Simulation summary

Formula & Space group & System & Theory & Remark & Result \\
\hline
NiTa$_{2}$O$_{6}$ & P321 & - & r²SCAN+U & - & ω$_{max}$ 887 cm-1; average phonon frequency 376 cm-1; Debye temp. (from avg. phonon frequency) 721 K; largest phonon band gap 68 cm-1; ZPE 69.9 meV/atom; specific heat c$_{v}$ at 298 K 0.326 J/(g K) \\
SrBiSbO$_{6}$ & P$\bar{3}$1c & hole carriers & r²SCAN+SOC & The holes are so heavy that they may hop rather than move in bands, which the calculation assumes & max. power factor/τ (T = 300 K) 11 ×10¹⁰ W/(m K² s); max. power factor/τ (T = 600 K) 14 ×10¹⁰ W/(m K² s); max. power factor/τ (T = 900 K) 13 ×10¹⁰ W/(m K² s) \\
CuPN2 & I-42d & holes & r²SCAN+SOC & - & S at carrier concentration 1e+18 cm⁻³ and T = 300 K 784 μV/K; S at carrier concentration 1e+19 cm⁻³ and T = 300 K 585 μV/K; S at carrier concentration 1e+20 cm⁻³ and T = 300 K 389 μV/K; S at carrier concentration 1e+21 cm⁻³ and T = 300 K 203 μV/K \\
CaCO$_{3}$ & P321 & hole carriers & HSE06+SOC & - & S at carrier concentration 1e+18 cm⁻³ and T = 900 K 863 μV/K; S at carrier concentration 1e+19 cm⁻³ and T = 900 K 664 μV/K; S at carrier concentration 1e+20 cm⁻³ and T = 900 K 466 μV/K; S at carrier concentration 1e+21 cm⁻³ and T = 900 K 267 μV/K \\